dried amorphous SiO2, with strained, exposed Si and 1.4 free OH per nm², O atom (bonded to C and Si) of intact adsorbed Si(nPr)(OMe)3, coverage 0.69 per nm² | PBEsol ΔSCF on r2SCAN+rVV10 geometries (remark: its lab check passed, but had no case like this; one small patch, and a learned potential made the glass; the surface is metastable, as it has a lower form) | core-level O 1s binding energy (from the vacuum level of the adsorbate-free surface, calibrated to one measured line) 538.49 eV | core-level O 1s binding-energy shift (relative to the substrate's own line) 0.32 eV